DFT results

* trigonal BiCuS2 in P3m1, no. 156, pressurized to 6 GPa: DFT (PBE) DOS within ~0.2 eV of E_F 0.569 states/eV per atom, average Fermi velocity 4.334 10⁵ m/s
* cubic Bi (bismuth) in Fm-3m, no. 225: DFT-LDA (remark: doubtful) DOS within ~0.2 eV of E_F 0.694 states/eV per atom
* trigonal BrSbSn in P3m1, no. 156: r2SCAN+rVV10 DOS within ~0.2 eV of E_F 0.179 states/eV per atom, average Fermi velocity 2.977 10⁵ m/s
* orthorhombic CoGeNiSi in Pmc21, no. 26, under uniaxial strain of +1.5% in the [010] direction, other dimensions fixed: DFT (PBEsol) DOS within ~0.2 eV of E_F 0.343 states/eV per atom, energy relative to the unstrained structure 2.228 meV per atom, σ_uniaxial (tensile > 0) 3.829 GPa
* rutile tantalum dioxide in P42/mnm, no. 136: r2SCAN meta-GGA DOS within ~0.2 eV of E_F 0.356 states/eV per atom
* MoAsI in R3m, +1% uniaxial strain along [1-100]: r2SCAN+rVV10 DOS within ~0.2 eV of E_F 0.220 states/eV per atom, average Fermi velocity 3.479 10⁵ m/s
* WC-type TaC in P-6m2: DFT (PBEsol) DOS within ~0.2 eV of E_F 0.809 states/eV per atom, average Fermi velocity 3.758 10⁵ m/s, modulus of rigidity (Hill average) 146.6 GPa, isotropic Young's modulus in the Voigt–Reuss–Hill (VRH) scheme 380.2 GPa, single-crystal elastic constant C11 536.3 GPa, single-crystal elastic constant C12 183.9 GPa; vs observed: TaC (Fm-3m): shear modulus 221 GPa, Young's modulus 560 GPa
* orthorhombic Si6TaTi2 in C222, no. 21, with the lattice vectors of TaTi2Al6: DFT (PBEsol) DOS within ~0.2 eV of E_F 0.364 states/eV per atom
* tetragonal Ge2Ni3PtSi2 in P4mm, no. 99, -3% equibiaxial strain in (001): rVV10 DOS within ~0.2 eV of E_F 0.322 states/eV per atom
* bcc Fe in Im-3m: DFT-LDA DOS within ~0.2 eV of E_F 1.009 states/eV per atom, average Fermi velocity 3.925 10⁵ m/s, spin polarization ratio near the Fermi energy 44.78 %, maximum local spin moment 2.181 Bohr magnetons; vs observed: ordered moment 2.22 μB (bcc, for Fe, polarised neutron diffraction)
* monoclinic Hf2Se4Te2Zr in C2/m, no. 12: rVV10 DOS within ~0.2 eV of E_F 0.110 states/eV per atom
* monoclinic Ni3PtSi4 in Pm, no. 6, +0.75% equibiaxial strain in (001): AM05 DOS within ~0.2 eV of E_F 0.272 states/eV per atom
* trigonal CdGeN2 (cadmium germanium nitride) in P3m1, no. 156, +3% equibiaxial strain in (0001): DFT-LDA DOS within ~0.2 eV of E_F 0.144 states/eV per atom, energy relative to the unstrained structure 16.13 meV per atom, average of the two in-plane principal stresses (tension taken as positive) 6.266 GPa
* orthorhombic HfNb2Si4Ta in Pmmm, no. 47, pressurized to 20 GPa: DFT (PBE) DOS within ~0.2 eV of E_F 0.453 states/eV per atom
* hexagonal BiFW in P-6m2, no. 187, pressurized to 1 GPa: LDA (VWN) DOS within ~0.2 eV of E_F 1.179 states/eV per atom
* trigonal FePb2Se2Te in P3m1, no. 156: DFT (PBE) DOS within ~0.2 eV of E_F 0.786 states/eV per atom, spin polarization ratio near the Fermi energy -60.93 %, maximum local spin moment 3.035 Bohr magnetons